- Na2SiTeO6 (space group No. 146): LDA (remark: doubtful: it includes the strain energy of another functional's geometry) E_f -2.18 eV/atom
- Nb2RuCu (space group Cmmm): r²SCAN+D3(BJ) E_f -0.07 eV/atom
- Cs5CuAs2 (space group No. 166): r²SCAN+D3(BJ)-ATM E_f -0.45 eV/atom
- Li3MoS3F3 (space group No. 146): LDA (remark: doubtful: it includes the strain energy of another functional's geometry) E_f -1.86 eV/atom
- LaIr3Ni2 (space group No. 191): HSE06 (remark: doubtful: it includes the strain energy of another functional's geometry) E_f -0.41 eV/atom
- ordered Sn0.625Si0.375 (space group No. 38): PBEsol E_f 0.14 eV/atom
- Ru2IrCuAl2 (space group No. 22): PBEsol E_f -0.08 eV/atom
- Pd5Tl (space group No. 65): PBEsol E_f -0.15 eV/atom